Simulation summary

- Ti2Ta2Pt (I4/mmm): DFT (r2SCAN) bulk resistivity times mean free path along the axis where the product is largest 18.9 ×10⁻¹⁶ Ω m²
- Li3Mg2NpS6 (C2/m, #12): DFT (r2SCAN) separation of the two highest valence bands in the VBM spin channel 0.13 eV
- NaUVO6 (P21/c): hybrid DFT (HSE06) computed E_g (direct) 3.85 eV, computed energy gap including spin-orbit interaction 3.63 eV, computed smallest same-k valence-to-conduction gap with SOC 3.63 eV
- hcp Cd: DFT (r2SCAN) average atomic basin volume of cadmium from Bader analysis 22.1 Å^3